{"compound": "triclinic GdIn17As6Se36", "space_group": "P1", "method": "r²SCAN+rVV10", "average volume per atom [Å^3/atom]": 27.4}
{"compound": "monoclinic AgGaTeS", "space_group": "Cc", "method": "r²SCAN+rVV10", "bulk modulus [GPa]": 58}
{"compound": "rhombohedral SrCa3Hf4O12", "space_group": "R3", "system": "neutral oxygen vacancy, O-rich", "method": "r²SCAN", "ΔEf [eV]": 7.11}
{"compound": "Li2HfI6", "space_group": "R-3", "system": "(0001) surface", "method": "r²SCAN+rVV10", "E_vac − E_VBM (semilocal DFT) [eV]": 6.28, "electron affinity at the semilocal level [eV]": 3.98}
{"compound": "tetragonal CeHfSi2O8", "space_group": "I-4m2", "method": "r²SCAN", "heat of formation [eV atom⁻¹]": -3.36}
{"compound": "orthorhombic Tl2TiO3(101) slab", "space_group": "Pnma", "method": "r²SCAN+rVV10", "valence band maximum below the vacuum level [eV]": 4.95}
{"compound": "tetragonal ZrGaAlSi(101) slab", "space_group": "I-4m2", "method": "r²SCAN", "surface formation energy [J m-2]": 1.17}
{"compound": "cubic Ag3TaTe4", "space_group": "P-43m", "method": "r²SCAN", "magnetization M [μ_B/atom]": 0.00}